Simulation summary

Si3H8 adsorbed on silicon-terminated PtSi(011) (lattice axes b < a < c) with a precoverage of 6.3 Cl per nm², A = 1.58 nm² by rev-vdW-DF2 → r_max(Si–H), adsorbate-internal bonds 1.50 Å, length of the Si–Si bond in the adsorbed state 2.35 Å
Si3H8 adsorbed on Si-terminated C54-TiSi2(111) precovered with 5.9 I per nm², 1.36 nm² cell by rev-vdW-DF2 (remark: it may split as it lands; the layer has a lower arrangement that the search missed) → r_max(Si–H), adsorbate-internal bonds 1.50 Å, length of the Si–Si bond in the adsorbed state 2.35 Å
SiH3Cl adsorbed on Si-terminated NbSi2(10-12) precovered with 6.5 Br per nm², 1.53 nm² cell by rev-vdW-DF2 (remark: the surface itself rearranges) → r_max(Si–H), adsorbate-internal bonds 1.49 Å, intramolecular Si–Cl bond length of the adsorbed species 2.08 Å
Si2H6 adsorbed on Mo(321) precovered with 3.6 N(CH3)2 per nm², 1.11 nm² cell by rev-vdW-DF2 (remark: an adsorbed state may be short-lived; only a state on top of the layer, and a chemisorbed one may have been missed; it may split as it lands) → r_max(Si–H), adsorbate-internal bonds 1.50 Å, length of the Si–Si bond in the adsorbed state 2.35 Å